Simulation summary

Within r2SCAN+rVV10, the thallium tungsten chloride Tl2WCl6 (space group #139) is found to have a formation energy of -1.21 eV/atom.
Within r2SCANh, the barium hafnium tin oxide Ba2HfSnO6 (space group #225) is found to have a formation energy of -3.09 eV/atom.
Sr2HfO4 (space group Cmce) was studied in DFT (r2SCAN), where its formation energy equals -3.44 eV/atom.
MoMnCo4Ga2 intermetallic (space group #123) was studied in DFT (r2SCAN), where its formation energy equals -0.20 eV/atom.
Within r2SCAN+rVV10, the chromium vanadium tungsten oxide CrVWO6 (space group #102) is found to have a formation energy of -2.52 eV/atom.
Th2NCl2 (space group #164) was studied in r2SCAN+rVV10, where its formation energy equals -2.03 eV/atom.
Within r2SCAN+rVV10, Y4C2Cl5 (space group #71) is found to have a formation energy of -1.92 eV/atom.
Within r2SCAN+rVV10, LiBe2(BO3)Cl2 (space group C2) is found to have a formation energy of -2.51 eV/atom.
Experiment gives GaSb (F-43m) a formation enthalpy of -41.8 kJ/mol (298 K). Within DFT-PBE, the gallium antimonide GaSb is found to have a formation energy of -0.17 eV/atom.
Within r2SCAN+rVV10, cubic CsSnI3 is found to have a formation energy of -1.04 eV/atom.
the tantalum ruthenium tin boride Ta2Ru5SnB2 (space group #127) was studied in DFT-PBE, where its formation energy equals -0.44 eV/atom.
the zirconium vanadium nitride Zr3V5N4 (space group #25) (NSP calculation) was studied in DFT-PBE, where its formation energy equals -1.05 eV/atom.